## Mg₃CdZn₂O₆ (space group P3m1), at a pressure of 5 GPa
PET-OMat-S+D3(BJ) (machine-learned potential) results
mean atomic volume: 9.9 Å3/atom